Formula  Space group  Method  Result
Fe2Ba2OS2F2  I4/mmm  r2SCAN and HSE06  ε∞ 4.38; lattice contribution to the static dielectric constant 10.8; refractive index (RI) 2.09; optical birefringence 0.207; sub-bandgap reflectance 0.125; αe 20.5 Å³ per formula unit
V3Mo(PO4)6  P1  HSE06  ε∞ 4.96; refractive index (RI) 2.23; optical birefringence 0.138; sub-bandgap reflectance 0.144; αe 59.4 Å³ per formula unit